Calculated properties

crystal	space group	method	remark	highest phonon wavenumber at q = 0 (without LO–TO splitting) [1/cm]
C<sub>34</sub>H<sub>20</sub>F<sub>4</sub>O<sub>2</sub>	P-1	r2SCAN+D3(BJ)	without LO-TO splitting	3240